Task: estimate the PBE result for Cu on the Zn site (CuZn) in orthorhombic Mg2ZnS3 [Immm] (1 out of 5) (remark: doubtful).
Answer: calculated largest gap near E_F 0.883 eV

Q: What does r²SCAN give for a neutral W-on-Ti antisite in TiW2CN2 [P-6m2] (24-atom cell)?
A: The DOS within ~0.4 eV of E_F is 0.134 states/eV per atom.